Calculated properties

Task: estimate the DFT (PBE) result for tetragonal CoFe5Sc2B2 (P4/mbm).
Answer: lattice constant a 8.698 Å and lattice constant c 3.026 Å

Task: estimate the DFT (PBE) result for rhombohedral ordered Zr0.5Ti0.5N (R-3m).
Answer: volume 10.9 Å³/atom

Task: estimate the MACE-MPA-0 (machine-learned potential) result for tetragonal MnCuSb (I-4m2) (biaxial ε∥ = +1%, (001) plane).
Answer: energy relative to the unstrained cell 1.033 meV/atom and mean in-plane stress, positive in tension 0.866 GPa

Q: What does DFT (PBE) give for paraelectric CsH2PO4 (biaxial ε∥ = +1.5%, (001) plane)?
A: The mean electron effective mass is 0.49 m_e.